Simulation summary

Formula  Space group  Case  Theory  Remark  Result
RaMnTeO6  P312  external pressure of 6 GPa  LAK  -  magnetization M 0.3 Bohr magnetons per atom
VSn2PtS8  P2/m  uniaxial [100] strain of -3.6%  vdW-DF-cx  -  magnetization M 0.1 Bohr magnetons per atom
V7Mo2  C2/m  external pressure of 4 GPa  LDA  -  calculated E_gap 0.0 eV
C3H5N3O8  Cmc2_1  external pressure of 8 GPa  vdW-DF3-opt2  -  calculated E_gap 3.4 eV
PbGe2Se3  P2_1/m  -  PET-OMat-S (machine-learned potential)  -  E_f -0.3 eV atom⁻¹
Zn2InSb2  I4/mmm  -  HSE  -  calculated E_gap 0.0 eV
Li2Ti7Nb6O30  P3  -4.5% uniaxial strain along [1-100], other dimensions held  SCAN+rVV10  doubtful  effective mass of electrons 2.99 m_e
CeLuK2F8  P4/mmm  -  SevenNet-0 (machine-learned potential)  without LO-TO splitting  ω_max(Γ) 418 cm-1